First-principles data

NiIr3Si2 (space group P-4m2), He_i | r2SCAN | change of the cell's net moment with one He atom added: 0.00 μB